Simulation summary

Be3ZnSe4 (P-43m) was studied in r²SCAN, where its enthalpy of mixing ΔH_mix from the F4̄3m end members ZnSe and BeSe equals 24.07 meV/atom. BeZnSe₂ (beryllium zinc selenide) (P4̄m2) was studied in r²SCAN, where its enthalpy of mixing ΔH_mix from the F4̄3m end members ZnSe and BeSe equals 26.27 meV/atom.